DFT results

We ran DFT-LDA on Ti4ZnCoN2 (Amm2) (remark: doubtful: it includes the strain energy of another functional's geometry) and found that its formation energy is -1.27 eV per atom.

When Na2CdGeSe4 (I-42m) is calculated with DFT (r2SCAN), the formation energy is -0.85 eV per atom.

We ran SevenNet-0 (machine-learned potential) on K3H2Br (P-3m1) and found that its formation energy is -0.72 eV per atom.

We ran rVV10 on Pb4HgSTe4 (R3m) (remark: doubtful: it includes the strain energy of another functional's geometry) and found that its formation energy is -0.17 eV per atom.

We ran rVV10 on In2Ga2As3Sb (Cmm2) (remark: doubtful: it includes the strain energy of another functional's geometry) and found that its formation energy is -0.17 eV per atom.

When TiNb2WP4 (Pmm2) is calculated with DFT (PBEsol), the formation energy is -0.98 eV per atom.

We ran hybrid DFT (HSE06) on FeCo4Ga3 (P4/mmm) (remark: doubtful) and found that its formation energy is -0.23 eV per atom.

We ran LAK on BaSb2O6 (P4/mmm) (remark: doubtful: it includes the strain energy of another functional's geometry) and found that its formation energy is -1.98 eV per atom.